Calculations on the (010) surface of FePt3Cu2 (space group Cmmm) (17.5 Å film) with r2SCAN meta-GGA yield a work function Φ of 5.03 eV. With DFT (PBEsol), we obtain for a (010)-oriented surface of Cu2GeS2Se (space group No. 44) (16.8-Å-thick slab) a work function Φ of 4.64 eV. With DFT (PBEsol), we obtain for the (010) surface of In2TeMoO8 (space group Cmmm) (3.5 Å film) (remark: doubtful) a work function Φ of 4.93 eV. With LDA+SOC, we obtain for a film, in (0001) orientation, of intermetallic Sc3Zr (thickness ≈ 8 Å) a work function Φ of 3.96 eV. With DFT (PBEsol), we obtain for a (110)-oriented surface of intermetallic RuPt (space group No. 123) (5.7-Å-thick slab) a work function Φ of 5.24 eV. With SOGGA, we obtain for a (010) film of VNi2Ge (about 8 Å thick (on the ordered crystal's own axes), with Pt for the outermost Ni) a work function Φ of 4.76 eV. With r2SCAN meta-GGA, we obtain for a neutral vacant tellurium site (Va_Te) in a sheet of zirconium monotelluride (36 atoms/cell) a work function Φ of 3.71 eV. With HSE06 hybrid DFT, we obtain for a (10-10)-oriented surface of magnesium copper arsenide (MgCuAs) (space group No. 186) (17.7-Å-thick slab) a work function Φ of 4.61 eV. Calculations on a (100) film of Mg2Ir3Zn6 (about 9 Å thick (on the ordered crystal's own axes), with In for the outermost Mg) with HSE06 hybrid DFT yield a work function Φ of 4.21 eV. Calculations on a (100)-oriented surface of barium magnesium silver germanide (BaMgAgGe2) (space group No. 119) (4.5-Å-thick slab) with DFT (PBEsol) yield a work function Φ of 2.93 eV. With DFT (PBEsol), we obtain for a (001)-oriented surface of intermetallic Sr2Ga3 (space group No. 63) (6.5-Å-thick slab) a work function Φ of 3.05 eV. Calculations on a (110)-oriented surface of intermetallic TaCo4Al5 (space group No. 123) (4.0-Å-thick slab) with HSE06 hybrid DFT yield a work function Φ of 4.45 eV. With HSE06 hybrid DFT, we obtain for the (100) surface of SrMg2Rh2 (space group P4/mbm) (11.6 Å film) a work function Φ of 3.77 eV. With TM, we obtain for the (001) surface of Mg2Zr2Zn (space group I4/mmm) (10.3 Å film) a work function Φ of 2.97 eV. Calculations on the (101) surface of YB2C2 (space group I4/mcm) (6.4 Å film) with optB86b-vdW yield a work function Φ of 3.31 eV. Calculations on the (100) surface of BaInGa2Ge (space group C2) (7.2 Å film) with AM05 yield a work function Φ of 3.38 eV. Calculations on a (001)-oriented surface of intermetallic Au3In2Bi2 (space group No. 12) (17.2-Å-thick slab) with optB88-vdW yield a work function Φ of 4.08 eV. With DFT-LDA, we obtain for a (010)-oriented surface of Pd4Ni2Ge2Si (space group No. 38) (5.4-Å-thick slab) a work function Φ of 4.93 eV. With PBEsol+D3(BJ), we obtain for a (10-10)-oriented surface of calcium antimonide (CaSb) (space group No. 194) (16.4-Å-thick slab) (remark: doubtful) a work function Φ of 3.01 eV. Calculations on the (110) surface of Ge5Te6 (space group C2/m) (17.5 Å film) with DFT (PBEsol) (remark: doubtful: the cells may differ in a second way, such as a distortion that only some of them made, so their differences needn't come from the stated change) yield a work function Φ of 4.74 eV. Calculations on a (010)-oriented surface of intermetallic NiAgIn2 (space group No. 44) (10.8-Å-thick slab) with HSE06 hybrid DFT (remark: doubtful: the cell's symmetry or starting geometry may have kept it from a lower structure) yield a work function Φ of 4.17 eV. With r2SCAN+SOC, we obtain for a (0001)-oriented surface of intermetallic Rh2Pt (space group No. 164) (19.9-Å-thick slab) a work function Φ of 5.23 eV. With HSEsol+SOC, we obtain for a film, in (11-20) orientation, of Sc2SiS (approximately 7 Å thick, {110} in cubic notation, with indium replacing the outermost scandium) (remark: doubtful) a work function Φ of 4.17 eV. Calculations on a (0001)-oriented surface of intermetallic VMo4 (space group No. 166) (17.9-Å-thick slab) with mBEEF yield a work function Φ of 3.91 eV. Calculations on a (010)-oriented surface of cesium potassium platinum oxide (CsKPt2O4) (space group No. 38) (5.1-Å-thick slab) with HSE06 hybrid DFT yield a work function Φ of 3.21 eV. With DFT (PBEsol), we obtain for a (100)-oriented surface of intermetallic NiAl2 (space group No. 71) (6.2-Å-thick slab) a work function Φ of 4.59 eV. Calculations on a (101)-oriented surface of hafnium iron silicide (Hf4FeSi) (space group No. 124) (8.2-Å-thick slab) with DFT (PBEsol) yield a work function Φ of 3.88 eV. With HSE06 hybrid DFT, we obtain for a (101)-oriented surface of intermetallic LaSc5Al4 (space group No. 123) (13.2-Å-thick slab) a work function Φ of 3.56 eV. With DFT-LDA, we obtain for a (001)-oriented surface of zirconium titanium nitride (ZrTiN2) (space group No. 141) (8.8-Å-thick slab) a work function Φ of 2.71 eV. Calculations on a film, in (010) orientation, of indium gold zirconium telluride (InAuZrTe3) (around 8 Å in thickness, indices relative to the ordered structure's axes, outermost In exchanged for Tl) with r2SCAN meta-GGA yield a work function Φ of 3.61 eV. With r2SCAN meta-GGA, we obtain for a (110)-oriented surface of intermetallic RhPt2Al3 (space group No. 123) (8.2-Å-thick slab) a work function Φ of 4.95 eV. With r2SCAN meta-GGA, we obtain for the (001) surface of Mg2Rh (space group Cmcm) (13.4 Å film) a work function Φ of 3.53 eV.